Computed values

Crystal  Symmetry  Case  Theory  Remark  Result
reaction AlH2(EtCp)* → AlH(EtCp)* + H* on Al/Ni-terminated NiAl(110)  -  -  r2SCAN+rVV10//rev-vdW-DF2  the same calculation in rev-vdW-DF2 missed its lab check; no saddle, as the path falls straight to the products  Ea along the proposed path (from the adsorbed reactant) 0.09 eV; E_max of the proposed path vs. gas-phase reactant -2.65 eV
hydrogen-terminated silicon (100)-(2×1) with one hydrogen atom at each end of every dimer  -  band of the bend of CH bonded to two C and Ru (the 2nd highest in wavenumber of 6 such; one mode per cell) at the reacting site after the step Si-H* + RuCp2 → Si-Ru(C5H5)* + CpH, 1.2 nm² surface cell  DFT-PBEsol  not checked against measurements; the product may have lower forms  IR band intensity per simulation cell (electric field along the surface normal) 0.0 km/mol
amorphous In-Zn mixed oxide with a molar In-to-Zn ratio of 5:1  -  In atom (bonded to 5 O; 3.47 Å from the defect) at an O vacancy holding one H (charge +1; as H on metal; the missing O was bonded to 3 In; nearest metals In at 2.1 Å, In at 2.3 Å, In at 2.5 Å, In at 3.1 Å and In at 3.2 Å)  DFT-r2SCAN  such values missed their lab check, which had only other elements; a learned potential made the glass  C_Q(¹¹⁵In) 126 MHz; electric field gradient asymmetry parameter 0.86
4H-SiC  -  O–P defect pair (O(C)–P(Si)), 4H polytype, charge +2, spin 1/2, on the hexagonal site of C and the quasi-cubic site of Si, about Cs symmetry, nucleus: Si with 4 C at 1.87 to 1.92 Å, 3.09 Å from the atom with the most spin, mean of 2 alike  PBEsol on HSE06 geometries  -  spin density integrated over the atom's Voronoi cell 0.008 electrons
bare Cu(111) versus methylated amorphous SiO2 (a model of SiOCH), with 2.8 Si-CH3 and 1.4 OH per nm²  -  initial uptake of Si2Cl6 after the inhibitor butanethiol (100 Pa; a full layer wherever it stays), precursor at 10 Pa  transition-state theory on rev-vdW-DF2//r2SCAN+rVV10 (no better than guessing on published processes)  this method missed its lab check on sticking probabilities; first steps on ideal surfaces, not a film's selectivity; one patch of a glass that a learned potential made; the slab may have a lower form; this approach missed its lab check on selectivity  decadic logarithm of the uptake rate ratio r(Cu(111))/r(SiOCH) at 250 °C -15.8
bare Cu(111)  -  band of the N-C stretch of C bonded to two C and N (mixed with the skeletal bend at C bonded to two C and N; C-C stretch of CH bonded to two C; one mode per cell) at the reacting site after the step aniline → NHPh* + H* (aniline dissociates at a bond to H), 0.9 nm² cell  rev-vdW-DF2  the product may have lower forms  average bond length for the stretching mode 1.415 Å
ScAuAl  P6̄2c, hexagonal  geometry optimized at the r²SCAN level  PBEsol + Boltzmann transport with a constant mean free path  not checked against measurements  transverse orbital magnetoresistance ratio averaged over three axes for field times mean free path of 100 T nm 3.2 %; transverse orbital magnetoresistance ratio averaged over three axes for field times mean free path of 1000 T nm 40 %; relative resistivity change from orbital motion in a longitudinal magnetic field, averaged over three axes at Bℓ = 100 T nm 0.87 %; relative resistivity change from orbital motion in a longitudinal magnetic field, averaged over three axes at Bℓ = 1000 T nm 8.6 %
monoclinic HfO₂  -  B diffusing interstitially, path: the lowest for long-range travel along one line, charge +3  DFT-r2SCAN  a rival form or path lies close; not checked against measurements  energy barrier to migration with the cell volume changed hydrostatically by -1.5% 0.433 eV; energy barrier to migration with the cell volume changed hydrostatically by +1.5% 0.664 eV; hopping barrier for (001) biaxial strain of -2% 0.760 eV; hopping barrier for (001) biaxial strain of +2% 0.344 eV; activation energy for migration with uniaxial stress along [100] giving -1% strain 0.499 eV; activation energy for migration with uniaxial stress along [100] giving +1% strain 0.588 eV
isolated neutral Tc–Cd diatomic system  -  b = 0 trajectory on the lowest electronic state found, as a function of relative translational energy  scalar-relativistic PBE0  not checked against measurements  distance of closest approach at 1000 eV 0.698 Å; distance of closest approach at 3000 eV 0.4981 Å
beta-Si₃N₄  P6₃/m, hexagonal  N on the Si site (N(Si)), charge 0, spin 1/2, about C1 symmetry, nucleus: Si with 4 N at 1.71 to 1.83 Å, 3.0 Å from the atom with the most spin  r2SCAN on HSE06 geometries  the isotropic part lacks core polarization  ²⁹Si isotropic hf coupling (Axx + Ayy + Azz)/3 -14.1 MHz; b(²⁹Si) (A∥ = a + 2b) -1.58 MHz
cubic Sc2O3  Ia-3  Al on Sc's site, charge 0, on the Sc site with 6 O at 2.12 Å, atom: Sc with 6 O at 2.11 to 2.13 Å, 4.9 Å from the defect  HSE06 ΔSCF on r2SCAN geometries  such values missed their lab check, which had only other elements  scandium 2p core-electron binding energy minus its value at the same site in the defect-free lattice 0.03 eV; Sc 2p binding energy minus its site-averaged value in the defect-free lattice 0.12 eV
zincblende Si₀.₅Ge₀.₅  F4̄3m, cubic  Zn interstitial defect (Znᵢ), an ordered alloy, charge +2, atom: Si with 4 Ge at 2.41 to 2.47 Å and 1 Zn at 2.50 Å, 2.5 Å from the defect  r2SCAN ΔSCF  such values missed their lab check; one k-point can split like atoms by about 0.3 eV; the frozen core may make Si's shifts 10 to 20% too large  initial-state term of ΔEB(Si 2p) (defective minus perfect crystal) 0.84 eV